Calculated properties

At the r²SCAN level, Ba₄Zn₃Al₄Si₁₆ (P-43n, cubic) shows a density of 3.64 g/cm^3, a decomposition energy ΔEd (compound minus competing phases) of 45 meV/atom, an atomisation energy per atom of 3.99 eV atom⁻¹ and an electronic DOS g(EF) of 0.35 per eV per atom.